C15H16AgN3O3S (space group P-1) by r2SCAN+rVV10 => elastic modulus c45 0.3 GPa, elastic modulus c46 1.0 GPa, elastic modulus c56 -0.8 GPa
Fe2ZnC (space group R3m) by DFT-r2SCAN => elastic modulus c11 311 GPa, elastic modulus c12 93.1 GPa, elastic modulus c13 109 GPa, elastic modulus c33 297 GPa, elastic modulus c44 91.3 GPa, elastic modulus c14 -5.4 GPa
SrAgScTe2Se (space group Cmcm) by r2SCAN+rVV10 => elastic modulus c44 23.1 GPa, elastic modulus c55 24.4 GPa, elastic modulus c66 32.6 GPa
ZrPdCuIn (space group F-43m) by DFT-r2SCAN => elastic modulus c11 168 GPa, elastic modulus c12 128 GPa, elastic modulus c44 73.4 GPa